{"compound": "4H-SiC", "system": "(Si(C)–Vac(C)) defect complex, 4H polytype, -1 charge state, C1 symmetry", "method": "PBEsol at r2SCAN's lattice", "average distance between the defect Si atom and 4 neighboring Si atoms [angstrom]": 2.194}